Calculations on the point defect As_O (site 1 of 4) in monoclinic Ba2ZnO3 in #15 (sublattice concentration 1/12) with DFT-r2SCAN yield a lattice parameter a of 6.035 Å, a b of 11.32 Å, a lattice constant c of 13.16 Å, an average nearest-neighbor distance at the 2-coordinate dopant site of 2.377 Å and a relative change in volume per atom of 7.428 %.
With DFT-r2SCAN, we obtain for orthorhombic Y5Ir2Sb in #69 a lattice parameter a of 10.98 Å, a b of 10.98 Å and a lattice constant c of 13.45 Å.
With DFT-r2SCAN, we obtain for Hf substituting for Zr (site 2 of 3) in Zr3Ti3NbN7 in R3m (11.1% Hf) a lattice parameter a of 3.118 Å, a lattice constant c of 53.58 Å, an average nearest-neighbor distance at the 6-coordinate dopant site of 2.228 Å and a relative change in volume per atom of -0.229 %.
Calculations on rhombohedral In2Te3 in #167 with DFT-r2SCAN yield a lattice parameter a of 7.496 Å, a lattice constant c of 20.23 Å, a ρ of 6.197 g/cm3, an average nearest-neighbor distance ⟨dNN⟩ of 2.929 Å and a shortest interatomic distance of 2.929 Å. When In2Te3 (sphalerite, F-43m) is measured, the density is 5.8 g/cm³ (high-temperature form).